Computed values

## Lu0.042Al1.958O3 (space group R-3c, #167), randomly substituted solid solution
HSE06 results
calculated E_g: 7.9 eV

## IrIn6O12 (space group R-3, #148)
r²SCAN results
calculated E_g: 0.8 eV

## LuTa0.65Nb0.35O4 (space group C2/c, #15), randomly substituted solid solution
HSE06 results
calculated E_g: 5.3 eV

## rock-salt ErP
r²SCAN results
remark: 4f levels left out
calculated E_g: 0.0 eV

## Zn0.514Hg0.486Te (space group F-43m, #216), randomly substituted solid solution
HSE06 results
calculated E_g: 1.0 eV

## Sr2V0.25Ti0.75O4 (space group I4/mmm, #139), randomly substituted solid solution
HSE06 results
calculated E_g: 2.7 eV

## zircon VLuO4
r²SCAN results
calculated E_g: 3.3 eV
experiment: band gap 3.8 eV (single crystal)

## LaV0.875Sc0.125O3 (space group P21/c), random alloy
HSE06 results
calculated E_g: 2.7 eV

## Mg2Si0.743Sn0.257 (space group Fm-3m, #225), randomly substituted solid solution
HSE06 results
calculated E_g: 0.5 eV

## CaMg0.25Fe0.75Si2O6 (space group C2/c, #15), randomly substituted solid solution
HSE06 results
calculated E_g: 3.8 eV

## Ca4Bi0.467Sb1.533O (space group I4/mmm), random alloy
HSE06 results
calculated E_g: 1.5 eV

## InNb0.1Ta0.9O4 (space group P2/c, #13), randomly substituted solid solution
HSE06 results
calculated E_g: 5.2 eV